Q: What does GGA-PBEsol give for Sr3CaSe4 (space group Pm-3m)?
A: The conduction-band effective mass is 0.37 mₑ.